{"formula": "gaseous Sb(SiH3)3", "case": "name: tris(silyl)antimony", "xc": "ωB97X-D3(BJ)", "E_ZPE [eV]": 2.078}
{"formula": "Ga-terminated GaSb(001)/Al2O3 heterostructure", "case": "Sb atom (bonded to 4 Ga at 2.65 to 2.70 Å; 2.0 Å into the GaSb from the interface) in a stack", "xc": "DFT-HSE06", "remark": "one small model of the interface", "Sb IAO charge (ground state) [e]": 0.18}
{"formula": "amorphous In-Ga oxide (In:Ga = 3:1)", "case": "O atom (bonded to 3 In; 3.29 Å from the defect) at an O vacancy (charge 0; the missing O was bonded to 3 In and 1 Ga; nearest metals Ga at 1.6 Å, In at 1.9 Å, In at 2.4 Å, In at 2.5 Å and In at 3.7 Å)", "xc": "HSE06 on r²SCAN geometries", "remark": "such values missed their lab check; a learned potential made the glass", "C_Q (e²qQ/h) of ¹⁷O [MHz]": 2.87}
{"formula": "beta-N4Si3", "sg": "P6_3/m, #176", "case": "Cr-on-Si substitution, overall spin moment 1 μB when the defect charge is +1, 2 μB when it is 0", "xc": "DFT-HSE06", "remark": "such energies were too low in their lab check", "vertical emission energy for radiative capture of an electron by the defect in charge state +1 [eV]": 4.56, "vertical photoionization energy for hole emission from charge state +1 [eV]": 1.21}
{"formula": "amorphous InGaZnO4 of low density (5.53 g/cm³)", "case": "O atom (bonded to 1 In and 3 Zn; 2.94 Å from the defect) at an O vacancy holding two H (charge 0; as two H on metals; the missing O was bonded to 1 In, 1 Ga and 1 Zn; nearest metals Zn at 2.6 Å, In at 2.6 Å, Ga at 2.7 Å, Zn at 2.9 Å and Zn at 3.2 Å)", "xc": "DFT-r2SCAN", "remark": "not checked against measurements; a learned potential made the glass; with the core hole its sign may differ", "initial-state O 1s core-level binding energy shift relative to the O average in the defect-free film [eV]": 0.47, "defect-induced initial-state shift in the O 1s binding energy of the same atom [eV]": 0.52}
{"formula": "aqueous half-reaction [SnF3(OH)(H2O)2] + 2 e⁻ ⇌ [SnF3(OH)]²⁻ + 2 H2O", "xc": "r²SCAN-D4/SMD//B3LYP-D4 with no outer waters and a literature proton hydration energy", "remark": "the same calculation in ωB97M-V/SMD missed its lab check; the method's mean absolute error on like measurements is 0.26 V", "standard potential E° vs. SHE [V]": -0.40}
{"formula": "gas-phase dissociative ionization e⁻ + As(SiMe3)Cl2 → As(SiMe3)Cl + Cl⁺ + 2 e⁻", "xc": "B2GP-PLYP-D3(BJ)//ωB97X-D3(BJ)", "remark": "not checked against measurements", "reaction threshold energy from thermochemistry at 0 K [eV]": 16.09}
{"formula": "a-InGaZnO (In:Ga:Zn = 2:2:1)", "case": "O atom (neighbours Ga at 1.87 Å (which has 4 O), Ga at 1.87 Å (5 O), Ga at 1.90 Å (5 O)), non-defective cell, melt-quench realization 2, spectrum broadened by 1 eV, photon energies calibrated using the experimental ZnO peak", "xc": "r²SCAN with half a core hole", "remark": "such values missed their lab check; a learned potential made the glass", "O K-edge absorption onset at a cross section of 0.25 Mb [eV]": 533.44, "center of gravity of the O K-edge absorption from 528 to 548 eV [eV]": 539.18, "photon energy at the only peak of the oxygen K-edge X-ray absorption spectrum [eV]": 538.4}
{"formula": "clean (-111) surface of monoclinic ZrO2", "case": "ordered monolayer of the amine C18H39N (R-NH2 → RNH2*, R = octadecyl), packing density 2.25 molecules/nm², 1 per supercell", "xc": "r²SCAN+rVV10 on rev-vdW-DF2 geometries", "remark": "not checked against measurements", "SAM formation energy per molecule vs the unfunctionalized surface and gas-phase precursor (negative if exothermic) [eV]": -2.91}
{"formula": "3C-SiC", "sg": "F-43m", "case": "Re on Si's site, in the growth that favours it most, with chemical potentials relative to the elements of -0.13 eV for Re and -0.59 eV for Si", "xc": "r²SCAN with HSE06 band edges", "remark": "an unsure finite-size correction; not checked against measurements", "defect formation energy ΔH_D,q (q = +3, E_F = E_V) [eV]": 1.76}
{"formula": "an adlayer of N(CH3)2 on Al-terminated θ-CuAl2(001)", "case": "1.46 nm² cell", "xc": "RPBE//rev-vdW-DF2", "remark": "not checked against measurements; the surface itself rearranges; may be far too high, as forms that rebuild the surface were set aside", "integral formation energy per adsorbate at 6.8 nm⁻² coverage, vs. CH4(g), NH3(g) and H2(g) [eV]": 3.14}
{"formula": "vapor-phase TiCl(OH)3 splitting into neutral TiCl(OH)2 and OH fragments", "xc": "B2GP-PLYP-D3(BJ)//ωB97X-D3(BJ)", "remark": "not checked against measurements", "bond dissociation energy at 0 K [eV]": 4.49}
{"formula": "MeSH adsorbed on bare Ir(111)", "case": "0.98 intact molecules per nm²", "xc": "rev-vdW-DF2", "min. d(S–Ir), adsorbate S to surface Ir [Å]": 2.33}
{"formula": "gas-phase dissociative electron attachment e⁻ + Te(iPr)Cl → Te(iPr) + Cl⁻", "xc": "r²SCAN-D4//ωB97X-D3(BJ)", "remark": "not checked against measurements; a structure keeps a stray imaginary mode", "reaction threshold energy from thermochemistry at 0 K [eV]": -0.88}
{"formula": "Si0.5Ge0.5(100)(2×1) with one Cl per dimer atom", "case": "etch step (*Si)2GeCl2 + Cl2(g) → (*Si)GeCl3 + *SiCl (Cl2 breaking the Ge-Si back bond; once the site has reacted with 1 Cl2), Ge site with initial d(Ge–Cl) = 2.14, 2.24 Å and d(Ge–Si) = 2.37, 2.46 Å, 1.22 nm² supercell", "xc": "rev-vdW-DF2//r²SCAN+rVV10", "remark": "not checked against measurements; includes the strain of a crowded layer; one random arrangement of the alloy", "adsorption energy of the unreacted molecule (negative = exothermic) [eV]": -0.19, "reaction energy ΔE_r from the isolated reactants to the product [eV]": -2.23}
{"formula": "single W vacancy at the bcc-W(111) surface", "case": "in a larger supercell of 135 lattice sites, no surface reconstruction", "xc": "RPBE", "remark": "the same calculation in r2SCAN missed its lab check on pure metals' adatoms; this ideal face wouldn't be stable in equilibrium", "migration activation energy [eV]": 1.91}
{"formula": "hydroxylated α-Al2O3(0001) termination with 15.3 μ-OH/nm²", "case": "C atom (bonded to 3 F and C) of intact adsorbed CF3COOH, adsorption density 0.73 nm⁻²", "xc": "HSE06 ΔSCF on r²SCAN+rVV10 geometries", "remark": "not checked against measurements; partly dissociated, with a bond stretched by over 18%", "C 1s binding energy shift relative to C bonded to 3 F and C in gas-phase CF3COOH [eV]": -2.24}
{"formula": "the aqueous equilibrium [AsO2(OH)2]⁻ + C2H5NO2 + H2O ⇌ [As(C2H4NO2)(OH)5]⁻", "case": "ligand, in any protonation state: glycinate", "xc": "PBE0-D3(BJ)/SMD//B3LYP-D4 with no outer waters", "remark": "not checked against measurements, and ωB97M-V/SMD's mean absolute error on binding constants is 8.1 log units", "log_10 K (25 °C)": -8.9}
{"formula": "the aqueous cleavage of the Si-Ge bond of SiH2(GeH3)-GeH3 (a cluster model of SiGe) by OH⁻", "case": "3 further explicit waters, etchant at 1 mol/L, associative path", "xc": "ωB97M-V/C-PCM//B3LYP-D4", "remark": "this method missed its lab check; the change with temperature is unreliable; ωB97M-V's barriers for Ge and SiGe are far above those from measured etch rates", "log10 of the reaction rate per bond in 1/s from the Eyring equation at 80 °C with 1 M etchant": 4.8}
{"formula": "trisilylamine adsorbed on TiN(111), with a full layer of O in the places of the next N", "case": "coverage 1.08 per nm², intact", "xc": "r²SCAN+rVV10", "remark": "not checked against measurements; an idealized termination", "energy of adsorption, negative when adsorption is favorable [eV]": -0.53}
{"formula": "(2×1)-reconstructed Si(100) surface with each dimer atom capped by one Cl", "case": "O atom (in O2S; bonded to S) of reacted SO2 (inserted into a surface Si-Si bond), adsorption density 0.85 nm⁻²", "xc": "HSE06 ΔSCF on r²SCAN+rVV10 geometries", "remark": "not checked against measurements; other products may be lower", "E_B(O 1s) − E_B(O 1s, O bonded to S in SO2 gas) [eV]": -3.54}
{"formula": "vapor-phase conversion of Rh(CH2CHCH2)3 and AlH3 into RhH(CH2CHCH2)2 and AlH2(CH2CHCH2) by exchange of ligands", "xc": "ωB97M-V//ωB97X-D3(BJ)", "quantum tunnelling correction factor at 100 °C from the Eckart model for the highest transition state": 1, "quantum tunnelling correction factor at 200 °C from the Eckart model for the highest transition state": 1, "quantum tunnelling correction factor at 300 °C from the Eckart model for the highest transition state": 1, "quantum tunnelling correction factor at 400 °C from the Eckart model for the highest transition state": 1}
{"formula": "(541) symmetric tilt boundary in a Σ21 [-111] bicrystal of fcc Cu", "xc": "DFT-r2SCAN", "remark": "not checked against measurements", "work of separation per unit area [J/m2]": 2.90}
{"formula": "non-crystalline SiO2 with 4.1 surface OH groups per square nanometer", "case": "reaction [C2H3O2]* + Hf(OtBu)4 → OtBu* + [C2H3O2]Hf(OtBu)3 (Hf(OtBu)4 = tetrakis(tert-butoxo)hafnium) at a full inhibitor layer of acetic acid (bound by AcOH + OH* → C2H3O2* + H2O; 3.4 per nm²), less one molecule per cell,, 1.45 nm² supercell", "xc": "r²SCAN+rVV10", "remark": "one patch of a glass that a learned potential made; the slab has a lower form", "Bader charge of the reacting Si atom at the transition state [e]": 3.30, "Bader charge of the reacting Hf atom at the transition state [e]": 2.70}